Calculated properties

Formula & Space group & Case & Functional & Remark & Migration barrier [eV] \\
\hline
Ta & Im-3m & exchange of a host Ta atom with a neighboring Ta vacancy, 2.86 Å jump with fractional vector 0.5, 0.5, 0.5 & RPBE & not checked against measurements & 0.72 \\
Ru & P63/mmc & jump of one solute Rh atom into a neighboring Ru vacancy, 2.64 Å jump with fractional vector 0.33, 0.67, 0.5 & r2SCAN meta-GGA & not checked against measurements & 2.30 \\
Mo & Im-3m & vacancy-mediated jump of one Al solute atom into an adjacent vacant Mo site, 2.73 Å jump with fractional vector 0.5, 0.5, 0.5 & RPBE & not checked against measurements & 0.61 \\
W & Im-3m & vacancy-mediated jump of one Nb solute atom into an adjacent vacant W site, 2.74 Å jump with fractional vector 0.5, 0.5, 0.5 & GGA-PBEsol & not checked against measurements & 1.47 \\